Computed values

CH2C(O)CHCHC(CC)CC(a) → CH2C(O)CHCC(CC)CC(a) + H(a) on the Ru(10-11) facet; rev-vdW-DF2 (remark: this method missed its lab check); activation energy from the adsorbed reactant 0.93 eV
CH3CH2C(O)CHCHCCH(a) → CH3CHC(O)CHCHCCH(a) + H(a) on the Mo(110) facet; r²SCAN+rVV10//rev-vdW-DF2 (remark: the same calculation in rev-vdW-DF2 missed its lab check); activation energy from the adsorbed reactant 0.48 eV; energy of the activated complex relative to the reactant in the gas phase -6.30 eV